When a (100) surface slab of Sc₂SnZn₂ (~10 Å thick, indexed on the ordered crystal's axes) is calculated with HSE, the calculated band gap is 0.0 eV.
When the Hg₃S₂Se(112̄0) surface in P3m1, #156 (4.2 Å thin film) is calculated with HSEsol+SOC, the calculated band gap is 2.0 eV.
We ran r²SCAN on the BaLa₂O₂(101) surface in I4/mmm, #139 (4.1 Å thin film) and found that its calculated band gap is 0.2 eV.
When the GaHf₂N(101̄0) surface in P6₃/mmc, #194 (5.5 Å thin film) is calculated with HSE, the calculated band gap is 0.0 eV.